Simulation summary

* ZrSi$_3$C$_2$Ge$_2$ (P3m1): DFT-LDA average volume per atom 14.9 A^3/atom
* HfWO$_5$ (Pmn2$_1$): GGA-PBEsol (remark: doubtful: it includes the strain energy of another functional's geometry) E$_{form}$ -2.67 eV/atom
* Mg4As2S (P-6m2), P-6m2 order with 100% unlike pairs: GGA-PBEsol average volume per atom 26.0 A^3/atom
* full-Heusler AlTaFe$_2$ (Fm$\bar{3}$m): r²SCAN isotropic shear modulus μ (Hill approximation) 161.2 GPa, E$_{VRH}$ 395.1 GPa, c$_{11}$ 452.1 GPa, c$_{12}$ 133.7 GPa, c$_{44}$ 162.6 GPa
* Ga$_5$AlN$_6$ (P3m1), +0.8% (0001) biaxial strain: PET-OMAD-S (machine-learned potential) strain energy 1.899 meV atom⁻¹, average of the two in-plane principal stresses (tension taken as positive) 3.330 GPa
* MoTiC2 (P-6m2): GGA-PBEsol density of states within about 0.2 eV of the Fermi energy 0.397 states/eV per atom, mean carrier speed at the Fermi energy 5.739 10⁵ m/s
* YAlTaNbO$_8$ (P2), same cell size and shape as YScTaNbO$_8$: HSEsol calculated band gap E$_g$ 4.69 eV
* Pb$_3$ZrTi$_2$O$_9$ (Pm), +2.4% (001) biaxial strain: MACE-MPA-0+D3(BJ) (machine-learned potential) average volume per atom 14.0 A^3/atom
* Ga$_2$AsBi (P$\bar{4}$m2): PET-OMat-S (machine-learned potential) (remark: doubtful: the cell is unstable against strain in DFT) compression modulus 43 GPa
* YInB2N4 (Cm): PET-OMat-S (machine-learned potential) isotropic shear modulus μ (Hill approximation) 35.88 GPa, E$_{VRH}$ 97.26 GPa, polycrystalline Poisson's ratio ν (Hill average) 0.355, v$_L$ (polycrystal) 5.928 km s⁻¹, transverse wave speed c$_T$ in a polycrystalline solid 2.807 km s⁻¹, Debye characteristic temperature from elastic data 401.7 K
* AuCu$_2$Sn$_3$ (Cm), -1.5% (001) biaxial strain: r2SCAN+D3(BJ) density of states within about 0.4 eV of the Fermi energy 0.329 states/eV per atom, strain energy 3.827 meV atom⁻¹, average of the two in-plane principal stresses (tension taken as positive) -2.180 GPa
* MoS$_2$, nanosheet, in-plane ε$_{xx}$ = ε$_{yy}$ = +2.4%: GGA-PBEsol harmonic mean of the directional hole effective masses 2.233 m_0, strain energy 16.18 meV atom⁻¹, mean normal membrane stress (tension positive) 3.797 N/m